DFT results

Task: estimate the r2SCAN+rVV10 result for the reaction SiH2Cl2(g) → SiHCl2* + H* (dissociative adsorption) at the two atoms of one dimer (bare Si and bare Si) on clean silicon (001) 2×1 surface under an equibiaxial in-plane strain of +3.0% (lateral cell area of 2.51 nm²).
Answer: R(Si-Si) in the transition-state geometry, new bond 2.95 angstrom, TS distance between the H and Si atoms that become bonded 1.67 angstrom, transition-state interatomic distance of the Si–H bond broken in the reaction 1.61 angstrom and lower bound on the imaginary mode frequency at the first-order saddle point 82 cm⁻¹

Q: What does r2SCAN+rVV10 give for the reaction SiH2Cl2(g) → SiH2Cl* + Cl* (dissociative adsorption) at the two atoms of one dimer (bare Si and bare Si) on otherwise H-covered Si(001)-2×1, with one Ge atom in the nearest like top site that isn't bonded to the site (2.36 nm² cell)?
A: The R(Si-Si) in the transition-state geometry, new bond is 3.02 angstrom, the TS distance between the Cl and Si atoms that become bonded is 2.39 angstrom, the transition-state interatomic distance of the Si–Cl bond broken in the reaction is 2.17 angstrom and the lower bound on the imaginary mode frequency at the first-order saddle point is 60 cm⁻¹.

Q: What does r2SCAN+rVV10 give for the reaction SiHCl3(g) → SiHCl2* + Cl* (dissociative adsorption) at the two atoms of one dimer (bare Si and bare Si) on Si0.25Ge0.75(001)-2×1 with co-adsorbed H on surrounding sites (lateral cell area of 2.51 nm²) (remark: one random arrangement of the alloy)?
A: The R(Si-Si) in the transition-state geometry, new bond is 3.10 angstrom, the TS distance between the Cl and Si atoms that become bonded is 2.43 angstrom, the transition-state interatomic distance of the Si–Cl bond broken in the reaction is 2.16 angstrom and the lower bound on the imaginary mode frequency at the first-order saddle point is 102 cm⁻¹.

Q: What does r2SCAN+rVV10 give for the reaction Si2H6(g) → SiH3* + SiH3* (dissociative adsorption; SiH3 goes to the Si atom and SiH3 to the Sn atom) at the two atoms of one dimer (bare Si and bare Sn) on otherwise H-terminated Si(001)-(2×1) (lateral cell area of 2.36 nm²)?
A: The R(Si-Si) in the transition-state geometry, new bond is 2.92 angstrom, the TS distance between the Si and Sn atoms that become bonded is 3.56 angstrom, the R(Si-Si) in the transition-state geometry, bond broken is 2.42 angstrom and the lower bound on the imaginary mode frequency at the first-order saddle point is 113 cm⁻¹.

Task: estimate the r2SCAN+rVV10 result for the reaction SiH3CH3(g) → SiH2CH3* + H* (dissociative adsorption) at the two atoms of one dimer (bare Si and bare Si) on clean Si(001)-(2×1) with a subsurface Sb atom under the reaction site (lateral cell area of 2.36 nm²).
Answer: R(Si-Si) in the transition-state geometry, new bond 2.75 angstrom, TS distance between the H and Si atoms that become bonded 1.58 angstrom, transition-state interatomic distance of the Si–H bond broken in the reaction 1.79 angstrom and lower bound on the imaginary mode frequency at the first-order saddle point 175 cm⁻¹

Q: What does r2SCAN+rVV10 give for the reaction Si2H6(g) → Si2H5* + H* (dissociative adsorption) at the two atoms of one dimer (bare Si and bare Si) on bare Si0.75Ge0.25(001)-2×1 surface (lateral cell area of 2.41 nm²) (remark: one random arrangement of the alloy)?
A: The R(Si-Si) in the transition-state geometry, new bond is 2.91 angstrom, the TS distance between the H and Si atoms that become bonded is 1.62 angstrom, the transition-state interatomic distance of the Si–H bond broken in the reaction is 1.69 angstrom and the lower bound on the imaginary mode frequency at the first-order saddle point is 137 cm⁻¹.

Task: estimate the r2SCAN+rVV10 result for the reaction Si2H6(g) + H* → SiH3* + SiH4(g) (exchange with a surface group; the molecule's Si atom gives one of its own H atoms to the leaving group, and takes the surface's) at a surface Si atom on hydrogen-covered silicon (001)-2×1 surface with a single subsurface carbon atom immediately under the reacting site (lateral cell area of 2.36 nm²).
Answer: R(Si-Si) in the transition-state geometry, new bond 3.09 angstrom, distance between Si and H at the transition state, the shorter of two bonds the reaction forms 1.55 angstrom, distance between Si and H at the transition state, the longer of two bonds the reaction forms 2.14 angstrom, R(Si-Si) in the transition-state geometry, bond broken 2.61 angstrom, TS bond length of the shorter of the two Si–H bonds that are cleaved 1.52 angstrom and transition-state interatomic distance of the Si–H bond broken in the reaction, larger of two values 1.87 angstrom

Q: What does r2SCAN+rVV10 give for the reaction Si2H6(g) → Si2H5* + H* (dissociative adsorption) at the two atoms of one dimer (bare Si and bare Si) on clean Si(001)-2×1, with one Ga atom in the nearest like top site that isn't bonded to the site (2.36 nm² cell)?
A: The R(Si-Si) in the transition-state geometry, new bond is 2.94 angstrom, the TS distance between the H and Si atoms that become bonded is 1.63 angstrom, the transition-state interatomic distance of the Si–H bond broken in the reaction is 1.68 angstrom and the lower bound on the imaginary mode frequency at the first-order saddle point is 152 cm⁻¹.

Q: What does r2SCAN+rVV10 give for the reaction Si2H6(g) → SiH3* + SiH3* (dissociative adsorption) at the two atoms of one dimer (bare Si and bare Si) on otherwise H-covered Si(001)-2×1, with one As atom in the nearest like top site that isn't bonded to the site (no H on As, 2.36 nm² cell)?
A: The Si-Si distance at the transition state (a bond that the reaction forms, shorter of two) is 2.56 Å, the Si-Si distance at the transition state (a bond that the reaction forms, longer of two) is 2.92 Å, the R(Si-Si) in the transition-state geometry, bond broken is 2.43 angstrom and the lower bound on the imaginary mode frequency at the first-order saddle point is 216 cm⁻¹.